First-principles data

r2SCAN meta-GGA predicts that the (01-12) surface plane of GaCdYGe in P-3m1, trigonal has a work function of 4.13 eV.